First-principles data

Compound	Space group	Method	Remark	Excess enthalpy over a mechanical mixture of P-1 ZrS2I2 and P-1 ZrO2I2 [meV per atom]
Zr2SO3I4	P1, no. 1	PBE0	doubtful: it includes the strain energy of another functional's geometry	-33.97